Compound; Symmetry; Case; Method; Result
Cu2HgSnSe2S2; C2, No. 5; interstitial Na atom (Na_i); the study of a defect (r2SCAN, against HSE06's band edges); "defect's formation energy in mid-gap, under the growth that favours it 1.09 eV; interstitial's formation energy in mid-gap, from its element -0.76 eV"
NbGe; P2_13, No. 198; isolated Sb solute atom; DFT-r2SCAN; "heat of solution of Sb 0.17 eV; heat of solution of Sb at saturation 0.36 eV; change of volume by one atom of Sb 5.9 Å³"
C14 Nb2Ni3Si; -; -; DFT-r2SCAN; "largest atomic moment 0.56 μB; magnetisation 0.46 T; size of the spin polarisation at Fermi level 16 %; lead of parallel spins over the best other order 19 meV per magnetic atom"
Ac2BiO2; I4/mmm, No. 139; -; DFT-r2SCAN; volume 26 Å³ per atom